DFT results

crystal & space group & case & theory & remark & result \\
\hline
Cs2Mn3CoF12 & R-3m & - & PBE+U & - & volume 17.0 Å³ per atom \\
RuCu2 & Fm-3m & - & DFT-PBEsol & - & lowest optical phonon at the zone centre (negative if imaginary) 174.6 cm⁻¹ \\
Ga$_2$SbCl & P$\bar{6}$m2 & - & DFT (LDA) & doubtful: it includes the strain energy of another functional's geometry & formation energy -0.20 eV per atom \\
ordered Ge$_{0.125}$Si$_{0.875}$ & R3m & under biaxial strain of -1% in the (0001) plane & GFN1-xTB (tight binding) & - & volume 21.9 Å³ per atom \\
Sr2CeWS6 & P4/mmm & - & SevenNet-0 (machine-learned potential) & - & volume 25.7 Å³ per atom \\
tsumoite (bismuth monotelluride) & - & under biaxial strain of +1.2% in the (0001) plane & GFN1-xTB (tight binding) & - & energy relative to the unstrained cell 1.381 meV/atom; mean in-plane stress, positive in tension 0.584 GPa \\
Fe$_2$CoNi$_2$ & I4mm & - & DFT-PBEsol & - & formation energy 0.01 eV per atom \\
ordered Zr$_{0.125}$Ti$_{0.875}$Si & Pmmm & +2% axial strain along [100] at fixed cross-section & DFT-PBE & - & density of states within about 0.4 eV of the Fermi level 0.591 states/eV per atom \\